DFT (r2SCAN) predicts that a Zn atom (bonded to 4 O; 3.60 Å from the defect) at an O vacancy with two H 4.1 and 4.2 Å away (charge 0; as two H on metals; the missing O was bonded to 4 In; the metals nearest to the vacant site are In at 2.3 Å, In at 2.6 Å, In at 2.6 Å, In at 2.8 Å and Zn at 3.0 Å) in amorphous In-Zn oxide (In:Zn = 1:2) (remark: such values missed their lab check; a learned potential made the glass) has a ⁶⁷Zn quadrupolar coupling constant C_Q of 33.4 MHz and an asymmetry parameter η of the electric field gradient tensor of 0.57.

DFT (r2SCAN) predicts that a Zn atom (bonded to 4 O; 3.42 Å from the defect) at an O vacancy holding one H (charge -1; as H on metal; the missing O was bonded to 4 In; nearest metals In at 2.0 Å, In at 2.0 Å, In at 2.5 Å, In at 2.5 Å and Zn at 3.4 Å) in a-In–Ga–Zn–O with cation ratio In:Ga:Zn = 10:1:1 (remark: such values missed their lab check; a learned potential made the glass; it may ionize in a larger cell; metals trap two of the electrons, and in HSE06 such forms are almost never as stable as charge +1; the sign means little, as η is near 1) has a ⁶⁷Zn quadrupolar coupling constant C_Q of 14.2 MHz and an asymmetry parameter η of the electric field gradient tensor of 0.91.

HSE06 on r2SCAN geometries gives a Zn atom (bonded to 4 O; to 5 O without the defect; 2.35 Å from the defect) at an O vacancy holding one H (charge +1; as H on metal; the missing O was bonded to 2 Ga and 2 Zn; nearest metals Zn at 1.8 Å, Ga at 1.9 Å, Ga at 2.4 Å, Zn at 2.4 Å and Ga at 3.5 Å) in amorphous In-Ga-Zn oxide (In:Ga:Zn = 1:3:6) (remark: such values missed their lab check; a learned potential made the glass) a ⁶⁷Zn quadrupolar coupling constant C_Q of -22.9 MHz.

LAK on r2SCAN geometries gives a Zn atom (bonded to 4 O; 3.97 Å from the defect) at an O vacancy (charge +2; the missing O was bonded to 3 In and 1 Ga; nearest metals In at 2.2 Å, In at 2.3 Å, Ga at 2.4 Å, In at 2.5 Å and In at 3.3 Å) in a-In–Ga–Zn–O with cation ratio In:Ga:Zn = 2:1:1 (remark: such values missed their lab check; a learned potential made the glass) a ⁶⁷Zn quadrupolar coupling constant C_Q of 26.0 MHz.

HSE06 on r2SCAN geometries predicts that a Zn atom (bonded to 4 O; 2.60 Å from the defect) at two interstitial H from a split H2 (charge 0; as one H on metal and a hydroxyl; the metals nearest to either H are Zn at 1.6 Å, Zn at 1.7 Å, In at 2.6 Å, Zn at 2.6 Å and In at 2.6 Å) in amorphous In-Zn-O with In:Zn = 2:1 (remark: such values missed their lab check; a learned potential made the glass) has a ⁶⁷Zn quadrupolar coupling constant C_Q of 29.3 MHz.

HSE06 on r2SCAN geometries gives a Zn atom (neighbours O at 1.97, 1.98, 2.02 and 2.10 Å; nearest metal Zn at 2.95 Å; 2.08 Å from the defect) at an O vacancy (charge +2; the missing O was bonded to 2 In and 2 Zn; nearest metals Zn at 2.1 Å, In at 2.3 Å, Zn at 2.5 Å, In at 3.0 Å and In at 3.6 Å) in amorphous In-Zn-O with In:Zn = 1:1 (remark: such values missed their lab check; a learned potential made the glass; includes a lasting rearrangement of the glass) a ⁶⁷Zn quadrupolar coupling constant C_Q of 26.5 MHz and an asymmetry parameter η of the electric field gradient tensor of 0.34.

HSE06 on r2SCAN geometries predicts that a Zn atom (with a share of the trapped electrons; neighbours O at 1.95, 1.96 and 2.07 Å; nearest metal Zn at 2.45 Å; 1.98 Å from the defect) at an O vacancy holding one H (charge -1; as H on metal; the missing O was bonded to 1 Ga and 3 Zn; nearest metals Zn at 1.7 Å, Ga at 1.9 Å, Zn at 1.9 Å, Zn at 2.0 Å and Zn at 3.5 Å) in amorphous Ga-Zn-O with Ga:Zn = 1:2 (remark: such values missed their lab check; a learned potential made the glass; it may ionize in a larger cell; metals trap two of the electrons, and in HSE06 such forms are almost never as stable as charge +1) has a ⁶⁷Zn quadrupolar coupling constant C_Q of 18.6 MHz and an asymmetry parameter η of the electric field gradient tensor of 0.43.

HSE06 on r2SCAN geometries predicts that a Zn atom (neighbours O at 1.86, 2.07 and 2.14 Å; H at 1.61 Å; nearest metal Ga at 2.77 Å; 1.61 Å from the defect) at interstitial H (charge -1; as H on metal; nearest metals Zn at 1.6 Å, Zn at 1.8 Å, Zn at 3.1 Å, Zn at 3.2 Å and Ga at 3.3 Å) in amorphous Ga-Zn-O with Ga:Zn = 1:5 (remark: such values missed their lab check; a learned potential made the glass; usually not the lowest form at this charge; the sign means little, as η is near 1) has a ⁶⁷Zn quadrupolar coupling constant C_Q of -29.8 MHz and an asymmetry parameter η of the electric field gradient tensor of 0.88.

LAK on r2SCAN geometries predicts that a Zn atom (bonded to 4 O; 3.57 Å from the defect) at an O vacancy holding one H (charge +1; as H on metal; the missing O was bonded to 1 In, 1 Ga and 2 Zn; nearest metals Zn at 1.8 Å, Zn at 1.9 Å, In at 2.2 Å, Ga at 2.3 Å and Zn at 3.4 Å) in a-In–Ga–Zn–O with cation ratio In:Ga:Zn = 2:1:3 (remark: such values missed their lab check; a learned potential made the glass) has a ⁶⁷Zn quadrupolar coupling constant C_Q of -20.2 MHz.

LAK on r2SCAN geometries predicts that a Zn atom (bonded to 3 O and 1 H; to 4 O without the defect; 1.69 Å from the defect) at an O vacancy holding one H (charge +1; as H on metal; the missing O was bonded to 4 Zn; nearest metals Zn at 1.9 Å, Zn at 2.0 Å, Zn at 2.2 Å, Zn at 2.3 Å and Zn at 2.7 Å) in amorphous In-Zn-O with In:Zn = 1:5 (remark: such values missed their lab check; a learned potential made the glass) has a ⁶⁷Zn quadrupolar coupling constant C_Q of 8.4 MHz.

LAK on r2SCAN geometries predicts that a Zn atom (bonded to 4 O; 2.53 Å from the defect) at an O vacancy holding one H (charge -1; as H on metal; the missing O was bonded to 2 Ga and 1 Zn; nearest metals Ga at 1.8 Å, Ga at 1.8 Å, Zn at 2.4 Å, Zn at 3.0 Å and Zn at 3.3 Å) in amorphous Ga-Zn-O with Ga:Zn = 1:1 (remark: such values missed their lab check; a learned potential made the glass; metals trap two of the electrons) has a ⁶⁷Zn quadrupolar coupling constant C_Q of -28.1 MHz.

DFT (r2SCAN) predicts that a Zn atom (bonded to 5 O at 1.97 to 2.20 Å) in amorphous In-Ga-Zn oxide (In:Ga:Zn = 5:1:6) (defect-free, quenched sample 5) (remark: such values missed their lab check; a learned potential made the glass) has a ⁶⁷Zn quadrupolar coupling constant C_Q of 7.1 MHz and an asymmetry parameter η of the electric field gradient tensor of 0.79.

HSE06 on r2SCAN geometries predicts that a Zn atom (bonded to 4 O; 3.36 Å from the defect) at an O vacancy (charge +2; the missing O was bonded to 1 In, 1 Ga and 1 Zn; nearest metals Zn at 1.9 Å, In at 2.2 Å, Zn at 2.5 Å, Ga at 3.1 Å and Zn at 3.4 Å) in amorphous phase of InGaZnO4 (270 K/ps quench) (remark: such values missed their lab check; a learned potential made the glass; includes a lasting rearrangement of the glass) has a ⁶⁷Zn quadrupolar coupling constant C_Q of 28.1 MHz.

LAK on r2SCAN geometries gives a Zn atom (bonded to 3 O and 1 H; to 4 O without the defect; 1.73 Å from the defect) at an O vacancy with one H 3.4 Å away (charge -1; as H on metal; the missing O was bonded to 3 In and 1 Zn; the metals nearest to the vacant site are In at 1.7 Å, Zn at 2.0 Å, Zn at 2.2 Å, Zn at 2.7 Å and Zn at 3.0 Å) in amorphous In-Zn-O with In:Zn = 1:3 (remark: such values missed their lab check; a learned potential made the glass; it may ionize in a larger cell; metals trap two of the electrons, and in HSE06 such forms are almost never as stable as charge +1) a ⁶⁷Zn quadrupolar coupling constant C_Q of 15.2 MHz.

HSE06 on r2SCAN geometries gives a Zn atom (bonded to 4 O at 1.94 to 2.03 Å) in amorphous Ga-Zn-O with Ga:Zn = 2:1 (no defects, quench #3) (remark: such values missed their lab check; a learned potential made the glass) a ⁶⁷Zn quadrupolar coupling constant C_Q of -19.6 MHz.

DFT (r2SCAN) predicts that a Zn atom (bonded to 4 O; 3.01 Å from the defect) at an O vacancy holding one H (charge +1; as H on metal; the missing O was bonded to 3 In and 1 Zn; nearest metals Zn at 1.9 Å, In at 2.1 Å, In at 2.2 Å, In at 2.8 Å and Zn at 3.0 Å) in amorphous In-Ga-Zn oxide (In:Ga:Zn = 5:1:3) (remark: such values missed their lab check; a learned potential made the glass) has a ⁶⁷Zn quadrupolar coupling constant C_Q of -26.5 MHz and an asymmetry parameter η of the electric field gradient tensor of 0.86.

LAK on r2SCAN geometries gives a Zn atom (bonded to 3 O and 1 H; to 4 O without the defect; 1.85 Å from the defect) at an O vacancy holding one H (charge +1; as H on metal; the missing O was bonded to 1 In and 2 Zn; nearest metals Zn at 1.8 Å, Zn at 1.9 Å, In at 2.0 Å, In at 3.2 Å and In at 3.7 Å) in amorphous In-Zn-O with In:Zn = 5:1 (remark: such values missed their lab check; a learned potential made the glass) a ⁶⁷Zn quadrupolar coupling constant C_Q of 31.9 MHz.

DFT (r2SCAN) predicts that a Zn atom (bonded to 4 O; 3.79 Å from the defect) at an O vacancy holding two H (charge +2; as one H on metal and a hydroxyl; the missing O was bonded to 2 In, 1 Ga and 1 Zn; nearest metals Zn at 2.0 Å, In at 2.2 Å, In at 2.3 Å, Ga at 2.5 Å and In at 3.4 Å) in a-In–Ga–Zn–O with cation ratio In:Ga:Zn = 1:2:1 (remark: such values missed their lab check; a learned potential made the glass) has a ⁶⁷Zn quadrupolar coupling constant C_Q of 40.6 MHz and an asymmetry parameter η of the electric field gradient tensor of 0.63.

DFT (r2SCAN) gives a Zn atom (neighbours O at 1.91 and 1.93 Å; H at 1.64 Å; nearest metal Zn at 2.57 Å; 1.64 Å from the defect) at an O vacancy with one H 2.9 Å away (charge -1; as H on metal; the missing O was bonded to 4 Zn; the metals nearest to the vacant site are Zn at 1.1 Å, Zn at 1.6 Å, Zn at 2.2 Å, Zn at 3.2 Å and Zn at 3.3 Å) in amorphous In-Ga-Zn oxide (In:Ga:Zn = 1:1:4) (remark: such values missed their lab check; a learned potential made the glass; metals trap two of the electrons, and in HSE06 such forms are almost never as stable as charge +1; includes a lasting rearrangement of the glass) a ⁶⁷Zn quadrupolar coupling constant C_Q of 33.2 MHz and an asymmetry parameter η of the electric field gradient tensor of 0.06.